Simulation summary

At the r2SCAN on HSE06 geometries level, Cd on the Si site (Cd(Si)) in 4H-SiC (4H polytype, charge +1, spin 3/2, on the hexagonal site of Si, about C3v symmetry, nucleus: Si with 4 C at 1.86 to 1.89 Å, 1.86 Å from the atom with the most spin, mean of 6 alike) (remark: the isotropic part lacks core polarization) shows an isotropic ²⁹Si hyperfine coupling a of 7.46 MHz and an axial ²⁹Si hyperfine coupling b (A∥ = a + 2b) of -0.39 MHz.
According to DD-PBE0 on HSE06 geometries, the In-Au pair (In(Si)–Au(Si)) in c-Si (charge -1, spin 1/2, about Cs symmetry, nucleus: Si with 3 Si at 2.32 to 2.36 Å and 1 Au at 2.38 Å, with the most spin, mean of 2 alike) (remark: the isotropic part lacks core polarization) has an isotropic ²⁹Si hyperfine coupling a of -82.2 MHz and an axial ²⁹Si hyperfine coupling b (A∥ = a + 2b) of -20.3 MHz.
According to HSE06, the Si-C pair (Si(N)–C(N)) in β-Si3N4 (P6_3/m) (charge +1, spin 1/2, on the N site with 3 Si at a mean 1.73 Å and the N site with 3 Si at a mean 1.73 Å, about C1 symmetry, nucleus: Si with 3 N at 1.70 to 1.72 Å and 1 Si at 2.21 Å, 2.21 Å from the atom with the most spin) (remark: this charge is never the stable one; the isotropic part lacks core polarization) has an isotropic ²⁹Si hyperfine coupling a of -29.1 MHz and an axial ²⁹Si hyperfine coupling b (A∥ = a + 2b) of -5.35 MHz.
At the DD-PBE0 on HSE06 geometries level, the H-Sn pair (H(i)–Sn(Ge)) in zincblende Si0.5Ge0.5 (F-43m) (an ordered alloy, charge 0, spin 1/2, about C3v symmetry, nucleus: Si with 4 Ge at 2.40 Å, 6.14 Å from the atom with the most spin, mean of 3 alike) (remark: this charge is never the stable one; sensitive to the k-mesh; rough, as it's sensitive to the k-mesh; the isotropic part lacks core polarization) shows an isotropic ²⁹Si hyperfine coupling a of -4.37 MHz and an axial ²⁹Si hyperfine coupling b (A∥ = a + 2b) of -1.55 MHz.
According to r2SCAN on HSE06 geometries, the N-B pair (N(O)–B(Si)) in Si2N2O (Cmc2_1) (charge +1, spin 1/2, about C1 symmetry, nucleus: Si with 4 N at 1.66 to 1.77 Å, 1.75 Å from the atom with the most spin) (remark: the isotropic part lacks core polarization) has an isotropic ²⁹Si hyperfine coupling a of 32.4 MHz and an axial ²⁹Si hyperfine coupling b (A∥ = a + 2b) of 2.19 MHz.
At the HSE06 level, the Na-N pair (Na(i)–N(O)) in low quartz (SiO2) (charge +1, spin 1/2, about C1 symmetry, nucleus: Si with 3 O at 1.60 to 1.61 Å and 1 N at 1.73 Å, 1.73 Å from the atom with the most spin) (remark: the isotropic part lacks core polarization) shows an isotropic ²⁹Si hyperfine coupling a of 35.5 MHz and an axial ²⁹Si hyperfine coupling b (A∥ = a + 2b) of -0.63 MHz.
According to r2SCAN on HSE06 geometries, the vacancy-F pair (Va(O)–F(O)) in zircon-type HfSiO4 (charge -2, spin 1/2, about Cs symmetry, nucleus: Si with 4 O at 1.64 to 1.70 Å, 2.74 Å from the atom with the most spin) (remark: the isotropic part lacks core polarization) has an isotropic ²⁹Si hyperfine coupling a of 6.84 MHz and an axial ²⁹Si hyperfine coupling b (A∥ = a + 2b) of 0.66 MHz.